Calculated properties

KLiZrSe3 (P21/m) by r2SCAN+rVV10 => electron effective mass along [010] 0.34 m0, m<sub>e</sub>*[100] 2.1 m0
Eu2BiInO7 (Imma) by DFT (r2SCAN) => electron effective mass along [010] 7.5 m0, electron effective mass m<sub>e</sub>* along the c direction 8.0 m0, m<sub>e</sub>*[100] 9.0 m0
orthorhombic SrP<sub>8</sub>N<sub>14</sub> (Cmcm) by DFT (r2SCAN) => electron effective mass m<sub>e</sub>* along the c direction 0.49 m0, electron effective mass along [010] 1.3 m0, m<sub>e</sub>*[100] 2.0 m0
monoclinic Sr<sub>2</sub>LuPaO<sub>6</sub> (P2<sub>1</sub>/c) by DFT (r2SCAN) => effective electron mass at 9° to the a* axis 22 m0
NaLiPbBr4 (Imma) by r2SCAN+rVV10 => electron effective mass along [010] 0.44 m0, m<sub>e</sub>*[100] 0.61 m0, electron effective mass m<sub>e</sub>* along the c direction 1.1 m0
monoclinic Na<sub>2</sub>CrMoO<sub>4</sub> (P2/m) by r2SCAN+U => electron effective mass along [010] 1.1 m0, electron effective mass along an axis tilted 12 degrees from [10−1] 2.0 m0, electron effective mass along an axis tilted 10 degrees from [101] 2.8 m0
rhombohedral Ca<sub>2</sub>NF (R3m) by DFT (r2SCAN) => in-plane (ab) electron effective mass 0.42 m0, electron effective mass m<sub>e</sub>* along the c direction 0.54 m0
CsZn2HP2O8 (Cmce, no. 64) by DFT (r2SCAN) => m<sub>e</sub>*[100] 0.49 m0, electron effective mass m<sub>e</sub>* along the c direction 0.50 m0, electron effective mass along [010] 0.60 m0
Ba2LaFeO5 (P21/c) by r2SCAN+U => electron effective mass along [010] 5.3 m0, effective electron mass at 13° to the a* axis 24 m0, electron effective mass in a direction tilted 13 degrees from the c axis 42 m0
C4H8N2O (P21/c) by r2SCAN+rVV10 => effective electron mass at 17° to the a* axis 2.5 m0, electron effective mass in a direction tilted 17 degrees from the c axis 2.7 m0, electron effective mass along [010] 4.0 m0
monoclinic Sb<sub>2</sub>S<sub>3</sub> (C2/m) by r2SCAN+rVV10 => effective electron mass at 5° to the ab-plane normal 0.30 m0, electron effective mass along [010] 0.31 m0, electron effective mass at 5° from the a axis 0.37 m0
triclinic CdCr<sub>2</sub>(P<sub>2</sub>O<sub>7</sub>)<sub>2</sub> (P-1) by r2SCAN+U => electron effective mass along [1−1−1] 0.77 m0, electron effective mass along an axis tilted 3 degrees from [01−1] 3.0 m0, effective electron mass at 22° to the a* axis 12 m0